| Formula | Theory | Remark | Energy of the proposed path's top above the separately adsorbed reactants [eV] |
|---|---|---|---|
| MoI₄* + SiI₃* → MoI₃* + SiI₄* on Mo/Si-terminated t-MoSi₂(110) | optB88-vdW//rev-vdW-DF2 | the same calculation in rev-vdW-DF2 missed its lab check; close to its periodic image, so may depend on the cell's size; no saddle was found on the path; the top lies below the separated reactants or products | 0.88 |
| surface reaction H₂O(ads) + O(ads) → 2 OH(ads) on Al-terminated NiAl(100) | rev-vdW-DF2 | this method missed its lab check; no saddle, as the path falls straight to the products | 0.05 |
| HF* + O* → OH* + F* on Ir(100) | optB88-vdW//rev-vdW-DF2 | the same calculation in rev-vdW-DF2 missed its lab check; no saddle was found on the path; the top lies below the separated reactants or products | -0.09 |
| reaction HCl* + O* → OH* + Cl* on Mo/N-terminated β-Mo2N(001) | r2SCAN+rVV10//rev-vdW-DF2 | the same calculation in rev-vdW-DF2 missed its lab check; no saddle, as the path falls straight to the products | 0.05 |